[mBEEF] In₂GaAsSb₂(100) surface (I4̄m2, No. 119), 6.6 Å film: ionization potential = 4.90 eV
[r2SCAN+SOC] Ta₄Nb₄Mo(100) surface (I4/mmm, No. 139), 9.8 Å film: work function = 3.68 eV